Computed values

| formula | symmetry | system | functional | remark | result | measured |
|---|---|---|---|---|---|---|
| InGa3N4 | Cm | (010) surface, 8.2 Å film | DFT-PBEsol | - | electron affinity 4.5 eV | - |
| VW2Ta3C6 | P-6, No. 174 | - | PET-OMAD-S (machine-learned potential) | - | formation energy 0.0 eV per atom | - |
| Y2O3 | Pbcn | - | MACE-MPA-0 (machine-learned potential) | - | formation energy -3.6 eV per atom | Y2O3 (C): formation enthalpy -1905.3 kJ/mol (298 K) |
| BiSbTe3 | C2/m | sheet, 2 layers | PBEsol+D3(BJ) | - | electron affinity 4.5 eV | - |
| SrAg5 | P6/mmm | - | r2SCAN+rVV10 | - | density of states within about 0.4 eV of the Fermi level 0.380 states/eV per atom | - |
| Cs2SiF6 (cesium silicofluoride) | Fm-3m, No. 225 | (110) surface plane, 12.5-Å-thick slab | DFT-PBE | - | ionization energy 7.7 eV | - |
| K2PbO3 | Cmcm | - | PBE+D3 | doubtful | hole mass (harmonic mean over directions) 2.050 m_e | - |
| ZnWO4 (zinc tungsten oxide) | C2/c, No. 15 | ultrathin sheet, thickness of 3 layers | r2SCAN0 | - | ionization energy 9.3 eV | - |
| Ti5Ni2PdSi8 | Pm, No. 6 | - | WC | doubtful: it includes the strain energy of another functional's geometry | energy of mixing from Ti5Pd3Si8 and Ti5Ni3Si8 in the Pm structure 24.6 meV/atom | - |
| PdZnAl4 | R-3m | (11-20) surface, 6.2 Å film | DFT-PBEsol | - | calculated band gap 0.0 eV | - |
| NbPS | Immm, No. 71 | (001) surface plane, 18.0-Å-thick slab | DFT-PBE | - | density of states within about 0.2 eV of the Fermi level 0.427 states/eV per atom | - |
| ZrTaC2 | R-3m | neutral Zr vacancy, 28-atom cell, from the pure elements | MACE-MPA-0 (machine-learned potential) | - | formation energy 5.8 eV | - |
| TlBiF4 | P21, No. 4 | neutral Tl on the Bi site (Tl_{Bi}), cell size N_atoms = 24 | DFT-PBE | - | mean outward shift of the defect site's first shell of neighbours -0.072 Å; largest shift of a host atom 0.155 Å | - |
| Al6P2NAs3 | P31m, No. 157 | - | DFT (LDA) | - | formation energy -0.6 eV per atom | - |
| SnGe2SeTe2 | P3m1, No. 156 | - | DFT-PBE | - | lattice constant a 4.234 Å; lattice constant c 10.87 Å; density 5.889 g/cm³; mean distance to the nearest neighbour 2.857 Å; shortest distance between two atoms 2.854 Å | - |
| Zr8CN7 | Fm-3m | - | PET-OMAD-S (machine-learned potential) | - | formation energy -1.9 eV per atom | - |
| Mg5ZnO6 | P31m, No. 157 | - | DFT-PBE | - | lattice constant a 5.720 Å; lattice constant c 5.163 Å | - |
| ordered Sc0.5In0.5N | - | thin (11-20)-oriented layer, t_film ≈ 8 Å, surface ∥ parent {110}_cubic, outermost N → Sb | DFT-PBE | - | density of states within about 0.2 eV of the Fermi level 0.334 states/eV per atom | - |
| Ga2AlP2As | P3m1, No. 156 | (11-20) surface plane, 5.9-Å-thick slab | r2SCAN+D3(BJ)-ATM | doubtful: it includes the strain energy of another functional's geometry | surface energy 1.1 J/m² | - |
| Na2MoO4 (disodium molybdate) | I41/amd, No. 141 | F substituting for O (F_{O}), 1 out of 16 | DFT-PBEsol | - | net spin moment of the cell 1 μB; largest spin moment on one atom 0.658 μB | - |
| β-GaS | P63/mmc | - | DFT-r2SCAN | doubtful: it includes the strain energy of another functional's geometry | formation energy -0.8 eV per atom | formation enthalpy -46.4 kcal/mol (298 K, combustion calorimetry) |
| Nb4InC3 | P63/mmc | - | DFT-PBE | - | density of states within about 0.4 eV of the Fermi level 0.274 states/eV per atom | - |
| CoCu2 | P-3m1, No. 164 | (11-20) surface plane, 5.0-Å-thick slab | DFT-PBE | - | magnetic moment 0.6 μB per atom | - |
| WCu | P4/mmm, No. 123 | neutral W vacancy defect (Vac_{W}), in-plane strain: -3% biaxial, plane: (001), cell size: 32 atoms, μ_W at the W-rich limit | DFT-PBEsol | - | formation energy 1.1 eV | - |